crystal & symmetry & system & method & average DOS within approximately ±0.4 eV of the Fermi level [states/eV per atom] \\
\hline
Hf$_3$Ta$_2$Ga$_3$ & P6$_3$/mcm & - & DFT (LDA) & 0.499 \\
Al$_3$B$_5$As$_8$ & Cm & +2% (010) biaxial strain & PBEsol+SOC & 0.130 \\